Simulation summary

compound; symmetry; method; result
Pd4La2CaSb3; P-4m2; r2SCAN; "calcium 3d density of states at the Fermi energy per eV per calcium atom 0.22; lanthanum 5d density of states at the Fermi energy per eV per lanthanum atom 0.52; lanthanum 4f density of states at the Fermi energy per eV per lanthanum atom 0.069; palladium 4d density of states at the Fermi energy per eV per palladium atom 0.17; antimony 5s density of states at the Fermi energy per eV per antimony atom 0.015; antimony 5p density of states at the Fermi energy per eV per antimony atom 0.27"
GaTa3; Cmcm; r2SCAN; "tantalum 5d density of states at the Fermi energy per eV per tantalum atom 0.44; gallium 4s density of states at the Fermi energy per eV per gallium atom 0.010; gallium 4p density of states at the Fermi energy per eV per gallium atom 0.10"